Simulation summary

Calculations on Rb3Sr2PtO6 in C2/m with r2SCAN shifted to the HSE06 gap yield a long-wavelength refractive index of 2.38, an ion-clamped dielectric constant of 5.68, a n(589 nm) of 1.61, a long-wavelength Δn of 0.652, a birefringence at 589 nm of 0.981 and a direct absorption edge (α = 1 μm⁻¹) of 1.27 eV.
With r2SCAN+rVV10 shifted to the HSE06 gap, we obtain for C7H6N4S3 in No. 4 a long-wavelength refractive index of 2.19, an ion-clamped dielectric constant of 4.79, a n(589 nm) of 2.28, a long-wavelength Δn of 0.730, a birefringence at 589 nm of 1.358 and a direct absorption edge (α = 1 μm⁻¹) of 1.80 eV.
Calculations on C15H11FO in No. 9 with r2SCAN+rVV10 shifted to the HSE06 gap yield a long-wavelength refractive index of 1.90, an ion-clamped dielectric constant of 3.61, a n(589 nm) of 2.02, a long-wavelength Δn of 0.525, a birefringence at 589 nm of 0.677 and a V_d of 8.7.
With r2SCAN shifted to the HSE06 gap, we obtain for Ag5Rh2F12 in No. 12 a long-wavelength refractive index of 2.04, an ion-clamped dielectric constant of 4.16, a n(589 nm) of 2.10, a long-wavelength Δn of 0.330, a birefringence at 589 nm of 1.827 and a direct absorption edge (α = 1 μm⁻¹) of 1.93 eV.